Simulation summary

At the r2SCAN+U level, Ce₄O₃Cl₄ (Pmm2) shows a net magnetic moment μ of 0.2 μB/atom.
At the r²SCAN level, Sr₅Zn₃ (I4/mcm) shows a net magnetic moment μ of 0.0 μB/atom.
At the r²SCAN level, Zr₂Mn₁₇ (Cm) shows a net magnetic moment μ of 0.0 μB/atom.
At the r2SCAN+U+rVV10 level, Ni(NH3)2Br2 (C2/m) shows a net magnetic moment μ of 0.0 μB/atom.
According to r2SCAN+rVV10, Ba₂InUS₆ (P2₁/c) has a net magnetic moment μ of 0.0 μB/atom.
According to r²SCAN, Sc3Zn3Al (Imm2) has a net magnetic moment μ of 0.1 μB/atom.
According to r2SCAN+rVV10, Gd₂MgSe₄ (Fd3̄m) has a net magnetic moment μ of 0.0 μB/atom.
According to r²SCAN, Sr5AgO6 (C2/m) has a net magnetic moment μ of 0.0 μB/atom.
At the r²SCAN level, HfNi₆Al (P4/mmm) shows a net magnetic moment μ of 0.1 μB/atom.
At the r²SCAN level, Mg4VPt15 (P4/mmm) shows a net magnetic moment μ of 0.0 μB/atom.
At the r2SCAN+U level, K₄NaPu₃O₁₂ (C2/m) shows a net magnetic moment μ of 0.1 μB/atom.
According to r²SCAN, VPd₅Cu₂ (Pbam) has a net magnetic moment μ of 0.0 μB/atom.
According to r2SCAN+rVV10, K₂U₂HfS₆ (C2/m) has a net magnetic moment μ of 0.5 μB/atom.
According to r2SCAN+U, SrLaMnTiO₆ (P1) has a net magnetic moment μ of 0.0 μB/atom.
At the r²SCAN level, Ag6IF12 (R-3) shows a net magnetic moment μ of 0.1 μB/atom.
At the r2SCAN+rVV10 level, Cs2CoPt2Se4 (Fmmm) shows a net magnetic moment μ of 0.0 μB/atom.